Calculated properties

- KHf2N3 (P-3m1): DFT (LDA) harmonic average of the effective mass of holes over crystal directions 0.432 m0